DFT results

AuGeP (C2), at 300 K / r²SCAN / lattice thermal conductivity along the a axis within a single 100 nm grain: 7.2 W m-1 K-1 / single-grain lattice thermal conductivity κl (b axis, 100 nm grain): 11 W m-1 K-1 / lattice thermal conductivity along the c axis within a single 100 nm grain: 12 W m-1 K-1
Bi2Ca4Te (I-42d, #122), at 300 K / r2SCAN+rVV10 / lattice thermal conductivity along the a axis within a single 100 nm grain: 1.0 W m-1 K-1 / single-grain lattice thermal conductivity κl (b axis, 100 nm grain): 1.0 W m-1 K-1 / lattice thermal conductivity along the c axis within a single 100 nm grain: 1.1 W m-1 K-1
BCa2ClN2 (Pnma, #62), at 600 K / r²SCAN / lattice thermal conductivity along the a axis within a single 100 nm grain: 1.5 W m-1 K-1 / single-grain lattice thermal conductivity κl (b axis, 100 nm grain): 2.6 W m-1 K-1 / lattice thermal conductivity along the c axis within a single 100 nm grain: 1.4 W m-1 K-1
Mg3P2 (P42/nmc), at 300 K / r²SCAN / lattice thermal conductivity along the a axis within a single 100 nm grain: 3.3 W m-1 K-1 / single-grain lattice thermal conductivity κl (b axis, 100 nm grain): 3.3 W m-1 K-1 / lattice thermal conductivity along the c axis within a single 100 nm grain: 2.8 W m-1 K-1
Cu2HgSe4Si (I-42m, #121), at 300 K / r²SCAN / lattice thermal conductivity along the a axis within a single 100 nm grain: 0.97 W m-1 K-1 / single-grain lattice thermal conductivity κl (b axis, 100 nm grain): 0.97 W m-1 K-1 / lattice thermal conductivity along the c axis within a single 100 nm grain: 0.67 W m-1 K-1
olivine iron germanium sulfide, at 300 K / r²SCAN / lattice thermal conductivity along the a axis within a single 100 nm grain: 1.3 W m-1 K-1 / single-grain lattice thermal conductivity κl (b axis, 100 nm grain): 1.8 W m-1 K-1 / lattice thermal conductivity along the c axis within a single 100 nm grain: 2.2 W m-1 K-1
GaSnAsO6 (P-31c), at 300 K / r²SCAN / lattice thermal conductivity along the a axis within a single 100 nm grain: 11 W m-1 K-1 / single-grain lattice thermal conductivity κl (b axis, 100 nm grain): 11 W m-1 K-1 / lattice thermal conductivity along the c axis within a single 100 nm grain: 12 W m-1 K-1
BaCaF7Fe (P2/c, #13), at 300 K / r2SCAN+U / lattice thermal conductivity along the a axis within a single 100 nm grain: 1.1 W m-1 K-1 / single-grain lattice thermal conductivity κl (b axis, 100 nm grain): 0.92 W m-1 K-1 / lattice thermal conductivity along the c axis within a single 100 nm grain: 0.80 W m-1 K-1
orthorhombic silicon disulfide (Ibam, #72), at 300 K / r2SCAN+rVV10 / lattice thermal conductivity along the a axis within a single 100 nm grain: 0.94 W m-1 K-1 / single-grain lattice thermal conductivity κl (b axis, 100 nm grain): 1.1 W m-1 K-1 / lattice thermal conductivity along the c axis within a single 100 nm grain: 26 W m-1 K-1
CaCl2H2Yb (P4mm, #99), at 300 K / r²SCAN / lattice thermal conductivity along the a axis within a single 100 nm grain: 2.8 W m-1 K-1 / single-grain lattice thermal conductivity κl (b axis, 100 nm grain): 2.8 W m-1 K-1 / lattice thermal conductivity along the c axis within a single 100 nm grain: 0.86 W m-1 K-1
CaClCuO3Sm (P4/nmm, #129), at 300 K / r²SCAN / lattice thermal conductivity along the a axis within a single 100 nm grain: 3.8 W m-1 K-1 / single-grain lattice thermal conductivity κl (b axis, 100 nm grain): 3.8 W m-1 K-1 / lattice thermal conductivity along the c axis within a single 100 nm grain: 0.72 W m-1 K-1
BaCaGe (P4/nmm), at 300 K / r²SCAN / lattice thermal conductivity along the a axis within a single 100 nm grain: 1.7 W m-1 K-1 / single-grain lattice thermal conductivity κl (b axis, 100 nm grain): 1.7 W m-1 K-1 / lattice thermal conductivity along the c axis within a single 100 nm grain: 0.81 W m-1 K-1
MnPSe4 (C2/m), at 600 K / r2SCAN+rVV10 (remark: metallic, and in good metals electrons carry most of the heat; the lattice part leaves out scattering by electrons, so may be too high) / lattice thermal conductivity along the a axis within a single 100 nm grain: 0.58 W m-1 K-1 / single-grain lattice thermal conductivity κl (b axis, 100 nm grain): 4.6 W m-1 K-1 / lattice thermal conductivity along the c axis within a single 100 nm grain: 5.3 W m-1 K-1
F2Mn2OSe2Sr2 (I4/mmm, #139), at 300 K / r²SCAN / lattice thermal conductivity along the a axis within a single 100 nm grain: 1.8 W m-1 K-1 / single-grain lattice thermal conductivity κl (b axis, 100 nm grain): 1.8 W m-1 K-1 / lattice thermal conductivity along the c axis within a single 100 nm grain: 0.80 W m-1 K-1
AlCr2MnSe6 (R3, #146), at 300 K / r²SCAN (remark: metallic, and in good metals electrons carry most of the heat; the lattice part leaves out scattering by electrons, so may be too high) / lattice thermal conductivity along the a axis within a single 100 nm grain: 2.9 W m-1 K-1 / single-grain lattice thermal conductivity κl (b axis, 100 nm grain): 2.9 W m-1 K-1 / lattice thermal conductivity along the c axis within a single 100 nm grain: 3.6 W m-1 K-1
Al2MnS3Se (P1, #1), at 600 K / r²SCAN / lattice thermal conductivity along the a axis within a single 100 nm grain: 2.3 W m-1 K-1 / single-grain lattice thermal conductivity κl (b axis, 100 nm grain): 2.4 W m-1 K-1 / lattice thermal conductivity along the c axis within a single 100 nm grain: 2.8 W m-1 K-1